First-principles data

Q: What does r2SCAN+rVV10 with HSE06 band edges give for Te on Hg's site in HgCd7Te8 (F-43m) (remark: further charges may be stable)?
A: The unpaired electrons (charge +2) is 0.00, the unpaired electrons (charge +1) is 1 and the unpaired electrons (charge 0) is 0.00.

Q: What does r2SCAN+rVV10 give for a random substitutional alloy of CdSn0.633Si0.367P2 (I-42d)?
A: The mixing energy is 11.2 meV/atom, the interaction parameter is 0.193 eV per shared site, the density is 4.57 g/cm³ and the volume above Vegard's law is -0.1 %.

Q: What does RPA+ on HSE06's orbitals give for Cu_i diffusion in 4H-carborundum (q=+1) (remark: this method missed its lab check)?
A: The migration barrier (in all three dimensions) is 1.66 eV.

Task: estimate the r2SCAN+rVV10 result for SiH (0001) (P-3m1) (terminated by H over Si).
Answer: cleavage energy 10.1 meV/Å² and tensile surface stress averaged over directions 0.1 N/m

Q: What does r²SCAN give for the (131) surface of Ca5AgO6 (C2/m) (ending in Ca5AgO6 over Ca5AgO6)?
A: The outer atoms move out from slab middle (Ca) is 0.00 Å, the outer atoms move out from slab middle (O) is 0.00 Å and the outer atoms move out from slab middle (Ag) is 0.02 Å.

Q: What does r2SCAN+U give for a neutral Ba vacancy in Ba2CoB6O12 (R-3) (Ba-rich)?
A: The defect formation energy is 9.04 eV.

Q: What does r²SCAN give for Ca4MgAu (111) (F-43m) (terminated by 3 Ca over Mg3Au)?
A: The work function is 2.96 eV.

Q: What does r²SCAN give for YAg(CO3)2 (11-1) (C2/c) (terminated by YCO2 over O, from the bulk band edges)?
A: The ionization potential is 6.30 eV.